Computed values

Crystal & Space group & Functional & Result \\
\hline
ordered In₀.₅GaAl₀.₅O₃ & No. 15 & r²SCAN & indium 5s occupation number per atom 0.5; DOS-weighted average of E − E_VBM over occupied In 5s states -5.09 eV; indium 5p occupation number per atom 0.7; DOS-weighted average of E − E_VBM over occupied In 5p states -3.40 eV; gallium 4s occupation number per atom 0.5; DOS-weighted average of E − E_VBM over occupied Ga 4s states -5.86 eV \\
Y4ZnAl & P4/mmm & r²SCAN & yttrium 4d occupation number per atom 2.2; yttrium 4d band centre (filled states only, Fermi level at zero) -1.33 eV; zinc 3d occupation number per atom 9.9; zinc 3d band centre (filled states only, Fermi level at zero) -7.19 eV; aluminum 3p occupation number per atom 2.3; aluminum 3p band centre (filled states only, Fermi level at zero) -1.88 eV \\
Co₄NiRhIr₂ & No. 123 & r²SCAN & cobalt 3d occupation number per atom 7.6; cobalt 3d band centre (filled states only, Fermi level at zero) -3.05 eV; nickel 3d occupation number per atom 8.8; nickel 3d band centre (filled states only, Fermi level at zero) -2.14 eV; rhodium 4d occupation number per atom 8.3; rhodium 4d band centre (filled states only, Fermi level at zero) -3.13 eV \\
Co₇Rh₃ & No. 12 & r²SCAN & cobalt 3d occupation number per atom 7.7; cobalt 3d band centre (filled states only, Fermi level at zero) -2.94 eV; rhodium 4d occupation number per atom 8.4; rhodium 4d band centre (filled states only, Fermi level at zero) -3.14 eV \\
TiTaS₃ & No. 11 & r²SCAN & titanium 3d occupation number per atom 2.8; titanium 3d band centre (filled states only, Fermi level at zero) -3.01 eV; tantalum 5d occupation number per atom 4.0; sulfur 3p occupation number per atom 4.5; sulfur 3p band centre (filled states only, Fermi level at zero) -4.57 eV \\
CoAl₂ & No. 189 & r²SCAN & cobalt 3d occupation number per atom 8.1; cobalt 3d band centre (filled states only, Fermi level at zero) -1.69 eV; aluminum 3p occupation number per atom 2.2; aluminum 3p band centre (filled states only, Fermi level at zero) -4.30 eV \\
Y₂ScMg₃ & No. 123 & r²SCAN & yttrium 4d occupation number per atom 2.5; yttrium 4d band centre (filled states only, Fermi level at zero) -1.10 eV; scandium 3d occupation number per atom 2.0; scandium 3d band centre (filled states only, Fermi level at zero) -0.88 eV \\
RbLi₆NpO₆ & No. 166 & r²SCAN+U & rubidium 4p occupation number per atom 5.9; DOS-weighted average of E − E_VBM over occupied Rb 4p states -11.33 eV; neptunium 6d occupation number per atom 1.7; DOS-weighted average of E − E_VBM over occupied Np 6d states -3.99 eV; neptunium 5f occupation number per atom 3.6; DOS-weighted average of E − E_VBM over occupied Np 5f states -1.67 eV \\